First-principles data

Q: What does r2SCAN meta-GGA give for Ti$_6$Zn$_5$CoN$_2$ (Cm, no. 8) (dopants close together)?
A: The closest separation of the Co atom pair is 2.419 angstrom.

Task: estimate the GGA-PBEsol result for Sb substituting for Ni in Ni2GeO4 (Fd-3m) (1 in 8).
Answer: total spin moment m$_s$ of the cell 13 μ_B and highest spin moment of any atom 1.536 μ_B

Task: estimate the MACE-MPA-0 (machine-learned potential) result for In$_5$AlP$_2$As$_4$ (P3m1, no. 156).
Answer: E$_{form}$ -0.3 eV atom⁻¹

Task: estimate the HSE06 hybrid DFT result for a neutral Si vacancy (site 5 of 6) in Si2CGe (Pmm2) (48-atom cell).
Answer: mean density of states in a window of roughly ±0.4 eV centred on E$_F$ 0.079 states/eV per atom

Task: estimate the r2SCAN+rVV10 result for a S substitutional on O (site 2 of 4) in iron orthoniobate (FeNbO$_4$) (C2/m, no. 12) (1/24 substitution) (remark: not the ground state).
Answer: total spin moment m$_s$ of the cell 30 μ_B and highest spin moment of any atom 4.039 μ_B

Q: What does WC give for Cs$_4$KAu$_5$ (P4/mmm, no. 123)?
A: The lowest optical-branch frequency at the BZ center (negative for an imaginary mode) is 24.45 cm^-1.

Task: estimate the r2SCAN+rVV10 result for a Mn substitutional on Ru in ruthenium(III) iodide (RuI$_3$) (P6$_3$/mcm, no. 193) (1/6 substitution) (remark: doubtful).
Answer: spin polarisation in the vicinity of the Fermi level 38.54 % and total spin moment m$_s$ of the cell 1.027 μ_B

Task: estimate the r2SCAN meta-GGA result for a neutral vacancy on the Fe sublattice in NbFe$_4$Pd (F-43m, no. 216) (simulation box of 24 atoms).
Answer: mean density of states in a window of roughly ±0.4 eV centred on E$_F$ 0.739 states/eV per atom, spin polarisation in the vicinity of the Fermi level -45.42 %, total spin moment m$_s$ of the cell 34.26 μ_B and highest spin moment of any atom 2.790 μ_B

Q: What does r2SCAN meta-GGA give for TiTaNbRh (F-43m)?
A: The a is 6.367 angstrom, the mass per unit volume is 10.93 g/cm^3, the mean NN distance is 2.757 angstrom and the shortest nearest-neighbor distance is 2.757 angstrom.

Q: What does HSE06 hybrid DFT give for Y substituting for La in La2AuZnSi2 (P-6m2) (1 in 8)?
A: The energy of substitution is 0.2 eV.

Task: estimate the r2SCAN meta-GGA result for a neutral native N interstitial in InAlN$_2$ (Pmn2$_1$, no. 31) (pure-element reservoirs, 32-atom supercell).
Answer: E$_f$ 4.1 eV

Task: estimate the HSE06 hybrid DFT result for a CaMgCu(100) slab (Pbcm, no. 57) (11.4-Å-thick slab).
Answer: calculated E$_g$ 0.0 eV